Simulation summary

## Ni2Nb9S6 [P-62m]
r2SCAN+rVV10 results
magnetization M: 0.0 μB/atom

## RuTaO4 [I41md]
r2SCAN meta-GGA results
remark: the magnetic order is undecided
magnetization M: 0.2 μB/atom